{"formula": "H interstitial (H_i) near the interface, o-HfO2(100) on a-SiO2", "case": "site in a-SiO2 at 1.5 Å from interface no. 2, bound to 1 O in the +1 state and to 1 Hf plus 1 Si in the -1 state", "xc": "r²SCAN", "remark": "one site in one model; shallow levels aren't counted; its depth differs with its charge", "stable charge state with the Fermi level at the VBM of orthorhombic HfO2 [e]": 1, "thermodynamically stable charge state at E_F = E_CBM of orthorhombic HfO2 [e]": -1}